{"formula": "Ba2BiO6", "sg": "#225", "xc": "GGA-PBEsol", "arithmetic mean of the Voigt and Reuss shear moduli [GPa]": 6.95, "Hill-averaged Young's modulus [GPa]": 19.96, "elastic constant C11 [GPa]": 66.37, "elastic constant C12 [GPa]": 45.32, "elastic constant C44 [GPa]": 5.23, "Voigt-Reuss-Hill Poisson ratio ν_VRH": 0.436}
{"formula": "Ba2Ti3MnAs4O2", "sg": "Fmmm", "xc": "PET-OMat-S (machine-learned potential)", "arithmetic mean of the Voigt and Reuss shear moduli [GPa]": 33.77, "Hill-averaged Young's modulus [GPa]": 85.63, "frequency of the highest optical mode at Γ in the computed cell [1/cm]": 493.1, "Voigt-Reuss-Hill Poisson ratio ν_VRH": 0.268, "polycrystalline longitudinal elastic wave velocity vl [km/s]": 4.419, "transverse elastic wave velocity in the polycrystal [km/s]": 2.488}